Simulation summary

Ho5S7 (space group C2/m) was studied in r2SCAN, where its smallest principal plasma frequency equals 0.97 eV, its ħω_p (largest principal component) equals 3.39 eV, its Drude plasma frequency for E ∥ a equals 1.56 eV, its plasma frequency ω_p along b equals 3.39 eV, its c-axis plasma energy ħω_p equals 1.09 eV and its rms group velocity of electrons at the Fermi energy equals 6.23 10⁵ m/s.
ZnTi4N3 (space group P6_3/mmc, no. 194) was studied in r2SCAN, where its smallest principal plasma frequency equals 2.73 eV, its ħω_p (largest principal component) equals 3.33 eV, its Drude plasma frequency for E ∥ a equals 3.33 eV, its plasma frequency ω_p along b equals 3.33 eV, its c-axis plasma energy ħω_p equals 2.73 eV and its rms group velocity of electrons at the Fermi energy equals 2.81 10⁵ m/s.
LaTi4N6 (space group Cmcm, no. 63) was studied in r2SCAN, where its smallest principal plasma frequency equals 1.42 eV, its ħω_p (largest principal component) equals 3.73 eV, its Drude plasma frequency for E ∥ a equals 3.73 eV, its plasma frequency ω_p along b equals 1.69 eV, its c-axis plasma energy ħω_p equals 1.42 eV and its rms group velocity of electrons at the Fermi energy equals 3.35 10⁵ m/s.
HfTaPt6 (space group P6_3/mmc, no. 194) was studied in r2SCAN, where its smallest principal plasma frequency equals 1.99 eV, its ħω_p (largest principal component) equals 2.63 eV, its Drude plasma frequency for E ∥ a equals 2.63 eV, its plasma frequency ω_p along b equals 2.63 eV, its c-axis plasma energy ħω_p equals 1.99 eV and its rms group velocity of electrons at the Fermi energy equals 2.99 10⁵ m/s.
Within r2SCAN, HgBi2 (space group P-3m1, no. 164) is found to have a smallest principal plasma frequency of 3.53 eV, a ħω_p (largest principal component) of 4.05 eV, a Drude plasma frequency for E ∥ a of 3.53 eV, a plasma frequency ω_p along b of 3.53 eV, a c-axis plasma energy ħω_p of 4.05 eV and an rms group velocity of electrons at the Fermi energy of 8.49 10⁵ m/s.
L12 Ni3Ge was studied in PBEsol, where its smallest principal plasma frequency equals 1.78 eV, its ħω_p (largest principal component) equals 1.78 eV, its Drude plasma frequency for E ∥ a equals 1.78 eV, its plasma frequency ω_p along b equals 1.78 eV, its c-axis plasma energy ħω_p equals 1.78 eV and its rms group velocity of electrons at the Fermi energy equals 1.53 10⁵ m/s.